DFT results

C3 Sc4 (space group I-43d), point defect C<sub>i</sub>, in the growth environment that most promotes this defect by r²SCAN with HSE06 band edges (remark: further charges may be stable) → formation energy for E<sub>F</sub> in the middle of the band gap 0.88 eV
chalcopyrite lithium aluminum ditelluride, point defect Mg<sub>Al</sub> by r²SCAN+rVV10 with HSE06 band edges (remark: further charges may be stable) → ZPL of the conduction-band-to-defect transition (initial charge state 0) 2.53 eV, relaxation energy for electron capture in charge state 0 0.37 eV, mean phonon energy of the q → q − 1 electron-capture transition with q = 0 29 meV, lower limit of the Huang-Rhys parameter for electron capture at q = 0 12.7, classical ΔE<sub>b</sub> for nonradiative electron capture at charge 0 3.14 eV, vertical emission energy for radiative electron capture by the 0 state 2.16 eV